Calculations on hexagonal Ca(OH)Cl (calcium hydroxide chloride) [P6_3mc, #186] with optB86b-vdW yield a density of 2.45 g/cm³ and an energy above competing phases of -60 meV/atom.

In experiments on LiSrAlF6 (P-31c), the density is 3.45 g/cm³ (trigonal, 300 K). With r2SCAN+rVV10, we obtain for colquiriite-type lithium strontium hexafluoroaluminate a density of 3.48 g/cm³, an energy above competing phases of 7 meV/atom and a cohesive energy of 5.30 eV/atom.

Calculations on tetragonal Ta2Os5IrB [P4/nmm, #129] with r2SCAN yield a density of 19.95 g/cm³, an energy above competing phases of 32 meV/atom, a cohesive energy of 8.12 eV/atom and a states at Fermi level of 0.54 per eV per atom.

With r2SCAN, we obtain for cubic TlTaCl6 [F-43m, #216] (nonmagnetic calculation) a density of 4.03 g/cm³ and a cohesive energy of 3.76 eV/atom.

Experiment gives RbCaF3 (Pm-3m) a density of 3.429 g/cm³ (cubic perovskite, 298 K, X-ray density). With r2SCAN, we obtain for cubic perovskite rubidium calcium trifluoride a density of 3.45 g/cm³, an energy above competing phases of -8 meV/atom and a cohesive energy of 4.80 eV/atom.

Calculations on rhombohedral Ca3Au4 [R-3, #148] with r2SCAN yield a density of 9.29 g/cm³, a cohesive energy of 3.67 eV/atom and a states at Fermi level of 0.37 per eV per atom.

Calculations on monoclinic TiTaO4 [C2/m, #12] with r2SCAN+U yield a density of 7.05 g/cm³ and an energy above competing phases of 38 meV/atom.

Calculations on CrRuF8 [P-1] with r2SCAN+U yield a density of 4.06 g/cm³ and an energy above competing phases of 124 meV/atom.

With r2SCAN, we obtain for rhombohedral Co3V2O10 [R-3m, #166] a density of 3.76 g/cm³, an energy above competing phases of 129 meV/atom, a cohesive energy of 5.15 eV/atom and a states at Fermi level of 0.08 per eV per atom.

Calculations on tetragonal Tl2CrCl5 [P4/mmm, #123] with r2SCAN+U yield a density of 4.58 g/cm³ and an energy above competing phases of 39 meV/atom.

With r2SCAN+U, we obtain for orthorhombic Cs3V2Br7 [Cmmm, #65] a density of 4.12 g/cm³ and an energy above competing phases of 27 meV/atom.

Calculations on orthorhombic BaCaPb [Pnma, #62] with r2SCAN yield a density of 5.47 g/cm³, an energy above competing phases of -54 meV/atom and a cohesive energy of 3.10 eV/atom.